Simulation summary

Task: estimate the DFT-HSE06 result for ScZr2MgN [P4/mmm].
Answer: mean atomic volume 18.1 Å³/atom

Q: What does PET-OMat-S (machine-learned potential) give for HfTiSn [I4mm]?
A: The mean atomic volume is 20.3 Å³/atom.